Calculated properties

| Formula | Symmetry | Case | Functional | Remark | Isotropic component of the ¹⁷⁷Hf hyperfine tensor [MHz] | Dipolar ¹⁷⁷Hf hyperfine coupling constant T (A∥ = a$_{iso}$ + 2T) [MHz] |
|---|---|---|---|---|---|---|
| monoclinic HfO2 | P21/c | Y on Hf's site next to interstitial H, charge +1, spin 1/2, about C1 symmetry, nucleus: Hf with 7 O at 2.04 to 2.23 Å, 2.14 Å from the atom with the most spin | DD-PBE0 on HSE06 geometries | the isotropic part lacks core polarization | -17.7 | -0.74 |
| HfZrO4 | Pc | Mn on Hf's site, polar orthorhombic phase, Hf and Zr in alternate (001) planes, charge -1, spin 2, about C1 symmetry, nucleus: Hf with 7 O at 2.04 to 2.28 Å, 3.69 Å from the atom with the most spin, mean of 2 alike | HSE06 | hardly checked against measurements for such a metal; the isotropic part lacks core polarization | 0.61 | 0.12 |
| zircon-type HfSiO$_4$ | - | copper replacing hafnium, charge 0, spin 3/2, about Cs symmetry, nucleus: Hf with 8 O at 2.08 to 2.27 Å, 3.85 Å from the atom with the most spin | HSE06 | hardly checked against measurements for such a metal; a lower, rearranged state exists; the ground state is unsure; the isotropic part lacks core polarization | -5.77 | -0.17 |
| C-type Y$_2$O$_3$ | - | hafnium replacing yttrium next to interstitial oxygen, charge 0, spin 1/2, on the Y site with 6 O at a mean 2.28 Å, about C1 symmetry, nucleus: Hf with 7 O at 2.11 to 2.23 Å, part of the defect, 2.11 Å from the atom with the most spin | r²SCAN on HSE06 geometries | this charge is never the stable one; the isotropic part lacks core polarization | -23.8 | -0.80 |
| hexagonal La2O3 | P-3m1 | Hf on La's site next to Hf on La's site, charge +1, spin 1/2, about C1 symmetry, nucleus: Hf with 5 O at 2.02 to 2.12 Å, part of the defect and with the most spin | DD-PBE0 on HSE06 geometries | this charge is never the stable one; the isotropic part lacks core polarization | 11.3 | 5.38 |
| beta-Ga$_2$O$_3$ | - | hafnium replacing gallium next to zinc replacing gallium, charge +1, spin 1/2, on the Ga site with 4 O at a mean 1.84 Å and the Ga site with 6 O at a mean 2.00 Å, about C1 symmetry, nucleus: Hf with 6 O at 1.97 to 2.18 Å, part of the defect, 4.7 Å from the atom with the most spin | r²SCAN on HSE06 geometries | the isotropic part lacks core polarization | -0.12 | 0.10 |